First-principles data

- α-cristobalite SiO2(101) with 4.9 single silanols per nm², etch step (*O)SiF3 + CH3F(g) → *OCH3 + SiF4(g) (CH3F breaking the last Si-O back bond; once the site has reacted with 2 HF), 1.63 nm² cell: HSE06-D3(BJ)//r2SCAN+rVV10 with a ωB97M-V cluster correction (remark: r2SCAN+rVV10 missed its lab check on barriers; a higher saddle may lie on the way; the saddle covers only a later part of the step; the saddle covers only part of the step) reverse barrier height measured from the adsorbed product state 2.52 eV
- an O vacancy near the interface of amorphous Al2O3 on bixbyite In2O3(001), 1.2 Å into the amorphous Al2O3 from interface 1, total charge +2, reaction: H in the O vacancy + H on a nearby anion → the vacancy + H2: HISS (remark: one path at one site in one model; not checked against measurements) activation energy for the reverse reaction, E_a,r 0.55 eV
- GaN(10-10) with NH2 on every surface Ga and H on every surface N, one per atom, reaction N-GaMe2* + H → N-GaMe* + CH4 (ligand's removal by a hydrogen atom; following N-H* + GaMe3 → N-GaMe2* + CH4; the grafted Ga is bonded to one N and one NH2 of the surface), 0.99 nm² cell: HSE06-D3(BJ)//r2SCAN+rVV10 (remark: not checked against measurements; a higher saddle may lie on the way; a lower path may exist; its electronic state is in doubt; the saddle covers only part of the step; the saddle may be that of another motion) activation energy of the reverse reaction starting from the adsorbed products 2.40 eV
- regular network Si-O bond near the interface of a-InGaZnO4 with an a-SiO2 overlayer, 0.1 Å into the amorphous InGaZnO4 from interface 2, total charge 0, reaction: Si-O + H2O → Si-OH + H-O: HISS (remark: one path at one site in one model; the products have a lower arrangement; not checked against measurements) activation energy for the reverse reaction, E_a,r 1.19 eV, total-energy change from initial to final state 0.42 eV
- Si dangling bond with two Si and one O back bonds near the Si(001)/HfSiO4 interface, 0.6 Å into the Si from interface 2, the lower (001) face of Si against HfSiO4, total charge 0, reaction: Si• + HF → Si-F + H: LC-ωPBE (remark: one path at one site in one model; the released atom ends up bonded, not free; an end point may not be fully relaxed; more than one step, with one saddle converged; not checked against measurements) activation energy for the reverse reaction, E_a,r 2.22 eV
- Si0.5Ge0.5(100)(2×1) with one F per dimer atom, etch step (*Si)GeF3 + *Si-F → *Si + *Si + GeF4(g) (GeF4 leaving, with a neighbour's F; once the site has reacted with 2 F2), at a site where one Ge atom starts bonded to F at 1.70, F at 1.74, F at 1.75, Si at 2.38 Å, 1.22 nm² cell: RPBE//r2SCAN+rVV10 (remark: r2SCAN+rVV10 missed its lab check on barriers; a higher saddle may lie on the way; a lower path may exist; one random arrangement of the alloy; other bonds change too; the saddle covers only a later part of the step; the saddle covers only part of the step) reverse barrier from an intermediate 0.74 eV
- Si(100)-(2×1), with one H on each dimer atom, etch step (*Si)2(*SiH)SiH + HF(g) + NH3(g) → (*Si)2(*SiH)SiF + H2(g) + NH3(g) (HF replacing H, with NH3 as the proton's relay), 1.18 nm² cell: ωB97M-V//r2SCAN+rVV10 (remark: r2SCAN+rVV10 missed its lab check on barriers; a barrierless path may exist; a higher saddle may lie on the way; the saddle covers only a later part of the step; the saddle covers only part of the step) E_a,rev (from the adsorbed products) 1.29 eV
- V_O defect in the interface region of a-HfO2 on a-SiO2, 0.6 Å into the amorphous HfO2 from interface 2, total charge +1, reaction: H in the O vacancy → the vacancy + H on a nearby anion: HISS (remark: one path at one site in one model; an end point may not be fully relaxed; more than one step, with one saddle converged; the products have a lower arrangement; not checked against measurements) activation energy for the reverse reaction, E_a,r 0.06 eV
- chlorinated α-Al2O3(0001), with 5.1 terminal Cl and 5.1 bridging OH per nm², etch step *AlCl + *O + HF(g) + HF(g) → *AlCl-F + *O-H + HF(g) (HF splitting its H-F bond over AlCl and O, with a second HF as the proton's relay), 1.37 nm² cell: HSE06-D3(BJ)//r2SCAN+rVV10 (remark: not checked against measurements; a higher saddle may lie on the way; the saddle covers only a later part of the step; the saddle covers only part of the step) reverse barrier height measured from the adsorbed product state 0.38 eV
- V_O defect in the interface region of a-HfO2 on a-InGaZn4O7, 0.9 Å into the amorphous InGaZn4O7 from interface 2, total charge +2, reaction: H in the O vacancy + H on a nearby anion → the vacancy + H2: r2SCAN (remark: one path at one site in one model; the H2 is bound to the site; an end point may not be fully relaxed; the end is hardly a minimum; more than one step, with one saddle converged; not checked against measurements) activation energy for the reverse reaction, E_a,r 0.03 eV
- NH2/NH-terminated β-Si3N4(0001) (6.0 NH2 nm⁻², 6.0 NH nm⁻²), reaction N-H* + Si2Cl6 → N-Si(SiCl3)Cl2* + HCl (first ligand exchange; SiCl3 = trichlorosilyl), 1.50 nm² cell: HSE06-D3(BJ)//r2SCAN+rVV10 (remark: r2SCAN+rVV10 missed its lab check on barriers; other bonds change too) activation energy of the reverse reaction starting from the adsorbed products 1.18 eV, overall energy barrier including desorption (largest rise from any state to a later one) 0.96 eV
- Ir(111) at a terrace loading of 8.8 O/nm², etch step *IrO + *O → IrO2(g) (the Ir is an adatom, and takes O from the terrace), 1.02 nm² cell: r2SCAN+rVV10 (remark: not checked against measurements; a higher saddle may lie on the way; a structure isn't fully relaxed) E_a,rev (from the adsorbed products) 1.31 eV
- Si(001) surface covered with SiO2, Si dangling bond (backed by three Si, a model of the Pb1 centre) near the interface, 0.6 Å into the Si from interface 2, total charge 0, reaction: Si-H + NH3 → Si-NH2 + H2: HSE06 (remark: one path at one site in one model; an end point may not be fully relaxed; more than one step, with one saddle converged; not checked against measurements) activation energy for the reverse reaction, E_a,r 1.52 eV
- m-HfO2(-111), clean surface, etch step PF3(g) → F (on 1 Hf) + PF2 (on 2 Hf and 1 O) (PF3 breaking its P-F bond), 1.31 nm² cell: RPBE//r2SCAN+rVV10 (remark: not checked against measurements; the path starts from an adduct; the saddle covers only a later part of the step; the saddle covers only part of the step) backward reaction barrier 0.16 eV
- otherwise clean Si(001)-2×1, with one P atom in the nearest like top site that isn't bonded to the site, reaction SiH2* → SiH* + H* (decomposition of an adsorbed fragment; the group's H moves to a surface Si atom that is bonded to its site) bridging neighbouring atoms of two dimers in one row (Si and Si), 2.36 nm² cell: rev-vdW-DF2//r2SCAN+rVV10 (remark: r2SCAN+rVV10 missed its lab check on barriers; a structure isn't fully relaxed) backward reaction barrier 0.75 eV
- amorphous AlOF, ligand transfer F* + Hacac → acac* + HF, which hands acac to a top Al atom (originally bonded to 4 F and 2 O), 1.39 nm² cell: ωB97M-V//r2SCAN+rVV10 (remark: r2SCAN+rVV10 missed its lab check on barriers; a higher saddle may lie on the way; a lower path may exist; one site of one small amorphous model; other bonds change too; the barrier may be largely the molecule's release from another site; the starting site has a lower form) E_a,rev (from the adsorbed products) 0.13 eV
- dangling bond on a Si atom with two Si-Ge bonds and one Si-O bond near the interface of a HfO2/SiO2 gate stack on Si0.75Ge0.25(001) pseudomorphically strained to Si, 0.4 Å into the Si0.75Ge0.25 from interface 4, the lower (001) face of Si0.75Ge0.25 against SiO2, total charge -1, reaction: Si-H → bare Si + H in a nearby bond: HSE06 (remark: one path at one site in one model; the bonds that change differ from those named; this method missed its lab check) activation energy for the reverse reaction, E_a,r 0.65 eV
- Ru(0001) with 1.0 F per nm² on its terrace, etch step *RuO + *F → RuOF(g) (the Ru is an adatom, and takes F from the terrace), 1.01 nm² cell: RPBE//r2SCAN+rVV10 (remark: not checked against measurements; a higher saddle may lie on the way; a structure isn't fully relaxed; the saddle may be that of another motion) E_a,rev (from the adsorbed products) 0.62 eV
- amorphous InGaZnO4 with an unpassivated surface, etch step *In + *OH + HCl(g) → *In-Cl + H2O(g) (HCl turning OH into H2O, with its Cl going to In; once the site has reacted with 1 HCl), 1.16 nm² cell: ωB97M-V//r2SCAN+rVV10 (remark: not checked against measurements; one patch of a glass that a learned potential made; other bonds change too; the reference surface relaxed to a lower form) E_a,rev (from the adsorbed products) 1.44 eV, overall barrier including desorption (largest rise from any state to a later one) 1.33 eV
- NiAl(110) with 1.1 F per nm² on its terrace, etch step *NiF + *F → NiF2(g) (the Ni is an adatom, and takes F from the terrace), 0.92 nm² cell: rev-vdW-DF2//r2SCAN+rVV10 (remark: not checked against measurements; the saddle may be that of another motion) E_a,rev (from the adsorbed products) 0.03 eV
- Si dangling bond with two Si and one O back bonds near the Si(001)/HfO2 interface, 0.4 Å into the Si from interface 1, the upper (001) face of Si against HfO2, total charge 0, reaction: Si-H → bare Si + H on a nearby anion: HSE06 (remark: one path at one site in one model; the products have a lower arrangement; this method missed its lab check) activation energy for the reverse reaction, E_a,r 0.18 eV, total-energy change from initial to final state 1.57 eV
- hydrogen-terminated Si(001)-2×1 surface with one arsenic atom just beneath the reaction site, reaction H* + H* → H2(g) (recombinative desorption) at the two atoms of one dimer (Si-H and Si-H), 2.36 nm² cell: r2SCAN+rVV10 (remark: this method missed its lab check on barriers; its electronic state is in doubt) activation energy of the reverse reaction starting from the adsorbed products 1.02 eV
- near-interface C dangling bond with three Si neighbours in SiO2 on the polar 4H-SiC surfaces, 0.8 Å into the 4H-SiC from interface 2, the C face, (000-1), of 4H-SiC against SiO2, total charge -1, reaction: C-H + H in a bond of the channel → bare C + H2: HSE06 (remark: one path at one site in one model; the bonds that change differ from those named; an end point may not be fully relaxed; more than one step, with one saddle converged; the path dips below its end; this method missed its lab check) activation energy for the reverse reaction, E_a,r 2.74 eV
- zinc-blende ZnS(110), with one H2S for each top Zn, a third of them split into SH and H, etch step *Zn + *SH + HBr(g) → *Zn-Br + H2S(g) (HBr turning SH into H2S), 1.22 nm² cell: rev-vdW-DF2//r2SCAN+rVV10 (remark: not checked against measurements; a barrierless path may exist; the product is barely a minimum; the reference surface relaxed to a lower form; the saddle covers only part of the step) E_a,rev (from the adsorbed products) 0.00 eV
- a regular O atom near the interface of amorphous Al2O3 on amorphous InGaZnO4, 1.2 Å into the amorphous Al2O3 from interface 1, total charge +1, reaction: O-H → H on another O, sought towards the channel's middle: HISS (remark: one path at one site in one model; the products have a lower arrangement; not checked against measurements) activation energy for the reverse reaction, E_a,r 1.13 eV, total-energy change from initial to final state -0.76 eV
- regular network Ga-O bond near the interface of a-InGa3Zn2O8 with an a-HfO2 overlayer, 2.2 Å into the amorphous InGa3Zn2O8 from interface 1, total charge 0, reaction: Ga-O + HF → Ga-F + H-O: r2SCAN+rVV10 (remark: one path at one site in one model; the bonds that change differ from those named; an end point may not be fully relaxed; more than one step, with one saddle converged; the path dips below its end; the products have a lower arrangement; not checked against measurements) activation energy for the reverse reaction, E_a,r 0.61 eV
- an O vacancy near the interface of amorphous HfO2 on amorphous Al2O3, 0.9 Å into the amorphous Al2O3 from interface 1, total charge 0, reaction: the O vacancy + H2 → 2 H on its cations: r2SCAN (remark: one path at one site in one model; the products have a lower arrangement; not checked against measurements) activation energy for the reverse reaction, E_a,r 1.24 eV, total-energy change from initial to final state -1.10 eV
- an O vacancy near the interface of amorphous Al2O3 on amorphous InGaZn4O7, 5.2 Å into the amorphous Al2O3 from interface 1, total charge +2, reaction: H in the O vacancy + H on a nearby anion → the vacancy + H2: HISS (remark: one path at one site in one model; an end point may not be fully relaxed; may include a change elsewhere in the stack; more than one step, with one saddle converged; the path dips below its end; the products have a lower arrangement; not checked against measurements) activation energy for the reverse reaction, E_a,r 0.29 eV
- a Si dangling bond (backed by three Si) near the interface of SiO2 on Si0.75Ge0.25(001) strained to Si, 0.8 Å into the Si0.75Ge0.25 from interface 2, total charge +1, reaction: Si-H + H in a bond of the channel → bare Si + H2: HSE06 (remark: one path at one site in one model; the H2 is bound to the site; this method missed its lab check) activation energy for the reverse reaction, E_a,r 0.38 eV
- Ge•(Si₂Ge) dangling bond near the relaxed Si0.5Ge0.5(001)/SiO2 boundary, 0.9 Å into the Si0.5Ge0.5 from interface 1, total charge 0, reaction: Ge• + HF → Ge-F + H: LC-ωPBE (remark: one path at one site in one model; the released atom ends up bonded, not free; the products have a lower arrangement; not checked against measurements) activation energy for the reverse reaction, E_a,r 1.17 eV, total-energy change from initial to final state 0.45 eV
- O vacancy near the o-Hf0.5Zr0.5O2(100)/a-Al2O3 interface, 0.0 Å into the amorphous Al2O3 from interface 1, total charge 0, reaction: among the atoms of the O vacancy + H2, a step that breaks Al-H and Al-H and forms Zr-H and Hf-H: r2SCAN (remark: one path at one site in one model; a more direct path may be much lower; a higher saddle may be missing; more than one step, with one saddle converged; the products have a lower arrangement; not checked against measurements) activation energy for the reverse reaction, E_a,r 0.94 eV
- near-interface regular oxygen atom, a-HfO2 on a-In2O3, 1.6 Å into the amorphous In2O3 from interface 2, total charge +1, reaction: O-H → H on another O, sought towards the channel's middle: HISS (remark: one path at one site in one model; not checked against measurements) activation energy for the reverse reaction, E_a,r 0.63 eV